At the r2SCAN level, VF2 (P42/mnm) shows a magnetic moment of 0.00 μB/atom. According to diffusion Monte Carlo on cohesion (with LDA's fixed nodes, against r2SCAN+rVV10), LaHCl2 (P6_3/mmc, no. 194) has a correction by diffusion Monte Carlo to the cohesive energy of 0.07 eV per atom. At the r2SCAN+U level, monoclinic MgWO4 shows a density of 6.89 g/cm³ and an energy above competing phases of -116 meV/atom. Experiment gives MgWO4 (P2/c) a density of 6841 kg/m³. According to r2SCAN+rVV10, Cs3GaF6 (Fm-3m, no. 225) has a formation energy of -3.09 eV/atom. At the HSE06 level, RbAuI2 (I4/mcm, no. 140) shows a magnetic moment of 0.00 μB/atom. According to r2SCAN, CaPbV2O6 (I4mm, no. 107) has a magnetic moment of 0.00 μB/atom. According to diffusion Monte Carlo on cohesion (with LDA's fixed nodes), Cl (Cmce, no. 64) has a cohesive energy by diffusion Monte Carlo of 1.43 eV per atom. When it is measured, the cohesive energy is 1.4 eV per atom (solid, 0 K). At the r2SCAN level, CsNaZrF6 (Cmc2_1, no. 36) shows a density of 3.50 g/cm³ and a cohesive energy of 5.07 eV/atom. At the r2SCAN level, Ni2Mn3O8 (R-3m) shows a largest atomic moment of 2.56 μB, a magnetisation of 0.77 T and a lead of parallel spins over the best other order of -76 meV per magnetic atom. According to r2SCAN, ScNbF6 (Fm-3m, no. 225) has a bulk modulus of 90 GPa. At the HSEsol level, Cs2NaP7 (P1, no. 1) shows a volume of 32.2 Å³/atom. At the r2SCAN level, NaRuO3 (Pnma, no. 62) shows a density of 5.38 g/cm³, an energy above competing phases of 30 meV/atom and a cohesive energy of 4.56 eV/atom. At the PBE level, Sc3Zr2TiSi4 (P-4n2, no. 118) shows a volume of 18.4 Å³/atom. According to r2SCAN, Ti2CN (I4_1/amd, no. 141) has a magnetic moment of 0.00 μB/atom. At the r2SCAN level, Tl2WO4 (P-3m1, no. 164) shows a density of 7.79 g/cm³, an energy above competing phases of 10 meV/atom and a cohesive energy of 5.11 eV/atom. In the lab, Tl2WO4 (hexagonal) shows a density of 7.854 g/cm³. According to r2SCAN, La2Rh3PtSi4 (Ibam, no. 72) has a formation energy of -1.11 eV/atom. According to r2SCAN, LuHfHO3 (Pc) has a calculated band gap of 4.14 eV. At the r2SCAN+rVV10 level, ThGeOS2 (P4/nmm, no. 129) shows a volume of 19.2 Å³/atom. According to r2SCAN, ZrV2H5 (R3, no. 146) has a volume of 7.6 Å³/atom. According to PBE, PtB (R-3m) has a formation energy of -0.18 eV/atom. At the r2SCAN level, gamma-Ca2SiO4 (Pnma) shows a magnetic moment of 0.00 μB/atom. At the r2SCAN level, Li2Ba2BeSi5O14 (C2, no. 5) shows an energy above competing phases of 29 meV/atom. According to r2SCAN, La2ZrS5 (Pmc2_1, no. 26) has a calculated least direct gap of 1.04 eV. At the r2SCAN+U level, LiVTc2O6 (Pnnm) shows a formation energy of -2.00 eV/atom.